CF₃C(O)₂CC(CF₃)O(ads) → CC(CF₃)O(ads) + CF₃C(O)O(ads) on Rh(211) by harmonic transition-state theory on rev-vdW-DF2 (remark: this method missed its lab check on barriers) => log10 of the forward rate constant in s⁻¹ at 200 °C 10.3, log10 of the forward rate constant in s⁻¹ at 300 °C 10.8, log10 of the forward rate constant in s⁻¹ at 400 °C 11.2, log10 kb (s⁻¹ per site, unit coverages) at 300 °C -6.8
SiH₃Cl* decomposition to SiH₂Cl* + H* on the Si termination of C49-TiSi₂(021) in the a < c < b cell setting by harmonic transition-state theory on optB88-vdW//rev-vdW-DF2 (remark: the same calculation in rev-vdW-DF2 missed its lab check on barriers; the saddle has no imaginary mode on a rigid slab) => log10 of the forward rate constant in s⁻¹ at 200 °C 10.8, log10 of the forward rate constant in s⁻¹ at 300 °C 11.1, log10 of the forward rate constant in s⁻¹ at 400 °C 11.3, log10 kb (s⁻¹ per site, unit coverages) at 300 °C 3.2, log10 of the reactive sticking coefficient at 300 °C -1.7
formation of AlH* and N(CH₃)₃* from AlH(N(CH₃)₃)* on the (0001)-oriented Co surface by harmonic transition-state theory on r2SCAN+rVV10//rev-vdW-DF2 (remark: the same calculation in rev-vdW-DF2 missed its lab check on barriers) => log10 of the forward rate constant in s⁻¹ at 200 °C 5.5, log10 of the forward rate constant in s⁻¹ at 300 °C 6.9, log10 of the forward rate constant in s⁻¹ at 400 °C 7.9, log10 kb (s⁻¹ per site, unit coverages) at 300 °C 7.8
surface reaction SiSiSi_ads → Si₂_ads + Si_ads on single-crystal Ir(111) by harmonic transition-state theory on optB88-vdW//rev-vdW-DF2 (remark: the same calculation in rev-vdW-DF2 missed its lab check on barriers; an adsorbate's atoms are at most weakly bonded to each other; the barrier may be too low, as DFT didn't follow the whole path; a reactant or product has no intact minimum) => log10 of the forward rate constant in s⁻¹ at 200 °C 8.5, log10 of the forward rate constant in s⁻¹ at 300 °C 9.2, log10 of the forward rate constant in s⁻¹ at 400 °C 9.8
dissociation step *CCHCHCC → *CHCC + *CHC on the (110) facet of CoAl terminated by both Al and Co by harmonic transition-state theory on RPBE//rev-vdW-DF2 => log10 of the forward rate constant in s⁻¹ at 200 °C -6.9, log10 of the forward rate constant in s⁻¹ at 300 °C -3.5, log10 of the forward rate constant in s⁻¹ at 400 °C -1.1, log10 kb (s⁻¹ per site, unit coverages) at 300 °C 8.1
the reaction CNH2* → CNH* + H* on Hf/N-terminated HfN(100) by harmonic transition-state theory on optB88-vdW//rev-vdW-DF2 (remark: the same calculation in rev-vdW-DF2 missed its lab check on barriers; the program warned about an electronic state) => log10 of the forward rate constant in s⁻¹ at 200 °C 8.0, log10 of the forward rate constant in s⁻¹ at 300 °C 8.9, log10 of the forward rate constant in s⁻¹ at 400 °C 9.6, log10 kb (s⁻¹ per site, unit coverages) at 300 °C -2.6
the reaction chain-C6* → CCCC* + C2* on Ru/Si-terminated CsCl-type RuSi(110), chain-C6: a chain of bare carbon atoms by harmonic transition-state theory on optB88-vdW//rev-vdW-DF2 (remark: the same calculation in rev-vdW-DF2 missed its lab check on barriers; the surface itself rearranges; a much lower path may exist) => log10 of the forward rate constant in s⁻¹ at 200 °C -6.2, log10 of the forward rate constant in s⁻¹ at 300 °C -3.0, log10 of the forward rate constant in s⁻¹ at 400 °C -0.7, log10 kb (s⁻¹ per site, unit coverages) at 300 °C 3.9
the reaction CHC* → C2* + H* on Al/Rh-terminated RhAl(110) by harmonic transition-state theory on r2SCAN+rVV10//rev-vdW-DF2 (remark: the same calculation in rev-vdW-DF2 missed its lab check on barriers) => log10 of the forward rate constant in s⁻¹ at 200 °C 1.7, log10 of the forward rate constant in s⁻¹ at 300 °C 3.7, log10 of the forward rate constant in s⁻¹ at 400 °C 5.1, log10 kb (s⁻¹ per site, unit coverages) at 300 °C 3.5
surface reaction CH₂CHCH_ads → CHCHCH_ads + H_ads on single-crystal Ni(111) by harmonic transition-state theory on optB88-vdW//rev-vdW-DF2 (remark: the same calculation in rev-vdW-DF2 missed its lab check on barriers) => log10 of the forward rate constant in s⁻¹ at 200 °C 9.0, log10 of the forward rate constant in s⁻¹ at 300 °C 9.8, log10 of the forward rate constant in s⁻¹ at 400 °C 10.3, log10 kb (s⁻¹ per site, unit coverages) at 300 °C 8.1
reaction Al(EtCp)Cl* → Al(EtCp)* + Cl* on Al/Ir-terminated IrAl(110) by harmonic transition-state theory on optB88-vdW//rev-vdW-DF2 (remark: the same calculation in rev-vdW-DF2 missed its lab check on barriers) => log10 of the forward rate constant in s⁻¹ at 200 °C -0.5, log10 of the forward rate constant in s⁻¹ at 300 °C 1.7, log10 of the forward rate constant in s⁻¹ at 400 °C 3.2, log10 kb (s⁻¹ per site, unit coverages) at 300 °C 4.8
CH₂OH(ads) → CH₂(ads) + OH(ads) on Ru(0001) by harmonic transition-state theory on optB88-vdW//rev-vdW-DF2 (remark: the same calculation in rev-vdW-DF2 missed its lab check on barriers) => log10 of the forward rate constant in s⁻¹ at 200 °C 8.7, log10 of the forward rate constant in s⁻¹ at 300 °C 9.5, log10 of the forward rate constant in s⁻¹ at 400 °C 10.1, log10 kb (s⁻¹ per site, unit coverages) at 300 °C 0.6
CH₃C(O)CHC(CH₂)O(ads) → CH₃C(CH)O(ads) + CH₂CO(ads) on Cu(111) by harmonic transition-state theory on r2SCAN+rVV10//rev-vdW-DF2 (remark: the same calculation in rev-vdW-DF2 missed its lab check on barriers) => log10 of the forward rate constant in s⁻¹ at 200 °C -1.4, log10 of the forward rate constant in s⁻¹ at 300 °C 1.4, log10 of the forward rate constant in s⁻¹ at 400 °C 3.3, log10 kb (s⁻¹ per site, unit coverages) at 300 °C 11.0
the reaction SiH2I2* → SiH2I* + I* on Ni-terminated δ-Ni2Si(100) (axes b < a < c) by harmonic transition-state theory on r2SCAN+rVV10//rev-vdW-DF2 (remark: the same calculation in rev-vdW-DF2 missed its lab check on barriers; an adsorbate has partly split; it probably has a faster way to split) => log10 of the forward rate constant in s⁻¹ at 200 °C 8.8, log10 of the forward rate constant in s⁻¹ at 300 °C 9.4, log10 of the forward rate constant in s⁻¹ at 400 °C 9.9
the reaction cyclo[C(CH2CH3)(SiI3)CHCHCHCH]* → (EtCp)* + SiI3* on Si-terminated NiSi2(111) by harmonic transition-state theory on rev-vdW-DF2 (remark: this method missed its lab check on barriers) => log10 of the forward rate constant in s⁻¹ at 200 °C 5.6, log10 of the forward rate constant in s⁻¹ at 300 °C 7.1, log10 of the forward rate constant in s⁻¹ at 400 °C 8.1, log10 kb (s⁻¹ per site, unit coverages) at 300 °C -4.9, log10 of the reactive sticking coefficient at 300 °C -3.8
the reaction AlHF* → AlH* + F* on W(110) by harmonic transition-state theory on r2SCAN+rVV10//rev-vdW-DF2 (remark: the same calculation in rev-vdW-DF2 missed its lab check on barriers) => log10 of the forward rate constant in s⁻¹ at 200 °C -1.0, log10 of the forward rate constant in s⁻¹ at 300 °C 1.3, log10 of the forward rate constant in s⁻¹ at 400 °C 2.9, log10 kb (s⁻¹ per site, unit coverages) at 300 °C 10.1
TiSi(210) surface reaction SiICH₃* → SiCH₃* + I* (Si-terminated slab, cell edges b < c < a) by harmonic transition-state theory on rev-vdW-DF2 (remark: this method missed its lab check on barriers) => log10 of the forward rate constant in s⁻¹ at 200 °C 10.9, log10 of the forward rate constant in s⁻¹ at 300 °C 11.2, log10 of the forward rate constant in s⁻¹ at 400 °C 11.4, log10 kb (s⁻¹ per site, unit coverages) at 300 °C 12.5